Calculations on a tetragonal V3B2(100) contact to cubic NiO(100) with r²SCAN+rVV10 with HSE06 band edges (remark: this method failed a lab check: a barrier's change between two metals on one substrate) yield a Schottky barrier Φ_n of 2.70 eV and a Schottky barrier Φ_p of 1.93 eV. Calculations on Fe(110) on Ta2O5(100) (B-type pentoxide structure) with r²SCAN+rVV10 with HSE06 band edges yield a Schottky barrier Φ_n of 1.09 eV. Calculations on a cubic Cr(100) contact to rhombohedral InSe(0001) with r²SCAN+rVV10 with HSE06 band edges (remark: this method failed a lab check: a barrier's change between two metals on one substrate) yield a Schottky barrier Φ_n of 0.77 eV and a Schottky barrier Φ_p of 0.35 eV. With r²SCAN with HSE06 band edges, we obtain for the interface between CaSi and InGaAs2(001) (remark: this method failed a lab check: a barrier's change between two contacts on one III–V crystal; this method failed a lab check: a barrier's change between two nitrides or other such compounds on Si or Ge) a Schottky barrier Φ_n of -0.39 eV and a Schottky barrier Φ_p of 0.91 eV. Calculations on a cubic Mo3Si(110) contact to cubic AlAs(110) with r²SCAN+rVV10 with HSE06 band edges (remark: this method failed a lab check: a barrier's change between two metals on one substrate) yield a Schottky barrier Φ_n of 0.83 eV and a Schottky barrier Φ_p of 1.15 eV. Calculations on the interface between IrO2 and Si(111) with r²SCAN with HSE06 band edges (remark: this method failed its lab check) yield a Schottky barrier Φ_n of 0.56 eV and a Schottky barrier Φ_p of 0.55 eV. Calculations on V3Si on AlGaSb2(001) with r²SCAN with HSE06 band edges (remark: this method failed a lab check: a barrier's change between two contacts on one III–V crystal; this method failed a lab check: a barrier's change between two nitrides or other such compounds on Si or Ge) yield a Schottky barrier Φ_n of 0.51 eV and a Schottky barrier Φ_p of 0.34 eV. With r²SCAN+rVV10 with HSE06 band edges, we obtain for a hexagonal V2GaC(0001) contact to SiC(110) [F-43m] (remark: this method failed a lab check: a barrier's change between two metals on one substrate) a Schottky barrier Φ_n of 0.34 eV and a Schottky barrier Φ_p of 1.88 eV. With r²SCAN+rVV10 with HSE06 band edges, we obtain for a hexagonal Hf(10-11) contact to cubic MgAl2O4(110) (remark: this method failed a lab check: a barrier's change between two metals on one substrate) a Schottky barrier Φ_n of 2.32 eV and a Schottky barrier Φ_p of 4.95 eV. Calculations on BaO-terminated BaSnO3(001) with a Re(0001) overlayer with r²SCAN+rVV10 with HSE06 band edges (remark: the interface didn't stay intact) yield a Schottky barrier Φ_n of -0.94 eV. With r²SCAN with HSE06 band edges, we obtain for the interface between Ca5Sb3 and SiGe(110) (remark: this method failed its lab check) a Schottky barrier Φ_n of 0.81 eV and a Schottky barrier Φ_p of 0.22 eV. With r²SCAN+rVV10 with HSE06 band edges, we obtain for a cubic LaB6(111) contact to trigonal CaMg2As2(0001) (remark: this method failed a lab check: a barrier's change between two metals on one substrate) a Schottky barrier Φ_n of 1.11 eV and a Schottky barrier Φ_p of 0.74 eV. Calculations on the interface between CaGe and AlGaAs2(001) with r²SCAN with HSE06 band edges (remark: this method failed its lab check) yield a Schottky barrier Φ_n of 0.46 eV and a Schottky barrier Φ_p of 1.28 eV. With r²SCAN with HSE06 band edges, we obtain for TiSi2 on Si(111), with segregated As (remark: this method failed its lab check) a Schottky barrier Φ_n of 0.38 eV and a Schottky barrier Φ_p of 0.74 eV. Calculations on the interface between NbGa3 and c-BN(110) with r²SCAN with HSE06 band edges (remark: this method failed its lab check) yield a Schottky barrier Φ_n of 2.73 eV and a Schottky barrier Φ_p of 3.05 eV. With r2SCAN, we obtain for S_Si at the WSi2(110)/Si(001) interface (1.12×10¹⁴ per cm²) (remark: an idealized interface; this method failed its lab check) an electron Schottky barrier height of 0.71 eV and a p-type Schottky barrier height of 0.07 eV. With r²SCAN+rVV10 with HSE06 band edges, we obtain for the Ir(110)–single-layer MoTe2 interface (remark: this method failed a lab check: a barrier's change between two contacts, against spectra) a Schottky barrier Φ_n of 0.752 eV and a Schottky barrier Φ_p of 0.624 eV. With r²SCAN with HSE06 band edges, we obtain for the interface between V3Pt and AlN(10-10) (remark: this method failed its lab check) a Schottky barrier Φ_n of 2.46 eV and a Schottky barrier Φ_p of 3.15 eV. Calculations on a rhombohedral PdCoO2(01-12) contact to monoclinic Y2GeO5(10-1) with r²SCAN+rVV10 with HSE06 band edges (remark: this method failed a lab check: a barrier's change between two metals on one substrate) yield a Schottky barrier Φ_n of 2.52 eV and a Schottky barrier Φ_p of 3.35 eV. With r²SCAN+rVV10 with HSE06 band edges, we obtain for a cubic Nb(110) contact to orthorhombic Si2N2O(110) (remark: this method failed a lab check: a barrier's change between two metals on one substrate) a Schottky barrier Φ_n of 3.27 eV and a Schottky barrier Φ_p of 3.38 eV. With r²SCAN with hybrid band edges, we obtain for an amorphous La0.7Al0.3O1.5 gate dielectric on single-layer WS2 (remark: a learned potential made the glass; this method failed its lab check) a conduction band discontinuity (La0.7Al0.3O1.5 relative to WS2) of 3.271 eV and a valence band discontinuity (barrier for holes) of 0.147 eV. With r²SCAN with HSE06 band edges, we obtain for the interface between Eu and GaN(0001) (remark: this method failed its lab check) a Schottky barrier Φ_n of 1.01 eV and a Schottky barrier Φ_p of 2.14 eV. Calculations on an amorphous Ga0.9Al0.1O1.5 gate dielectric on GaN with r²SCAN with hybrid band edges (remark: a learned potential made the glass; this method failed a lab check: barrier for electrons) yield a conduction band discontinuity (Ga0.9Al0.1O1.5 relative to GaN) of 0.705 eV. With r²SCAN with HSE06 band edges, we obtain for Zr3Cu4Si2 on c-BN(001) (remark: this method failed its lab check) a Schottky barrier Φ_n of 3.24 eV and a Schottky barrier Φ_p of 2.54 eV.